Simulation summary

Formula & Theory & Remark & Barrier height ΦBn [eV] & Barrier height ΦBp [eV] \\
\hline
Nb(110) (Im-3m)/NdCuS2(001) (P2_1/c) stack & r2SCAN+rVV10 with HSE06 band edges & this method failed a lab check: a barrier's change between two metals on one substrate; 4f levels left out & 0.899 & 1.17 \\